First-principles data

Compound  Symmetry  Functional  Cell volume per atom [Å3/atom]
BeHgGe2P4  I-4  TM  19.4